First-principles data

r2SCAN run on Sc5PBi2As2 (space group Imm2) finished: mean distance from As to its 6 nearest neighbours = 2.814 Å